Calculated properties

sapphire (aluminum oxide), point defect Taᵢ, charge -1, spin 1, about C1 symmetry, nucleus: O with 4 Al at 1.78 to 1.90 Å, part of the defect, 2.94 Å from the atom with the most spin | PBEsol on HSE06 geometries (remark: this charge is never the stable one; the ground state is unsure) | ¹⁷O isotropic hyperfine coupling constant: -10.4 MHz | anisotropic ¹⁷O hyperfine coupling constant b (A∥ = a + 2b): -2.85 MHz | eQV_zz/h at the ¹⁷O nucleus: -1.85 MHz | net unpaired spin inside the atomic Voronoi polyhedron: 0.053 electrons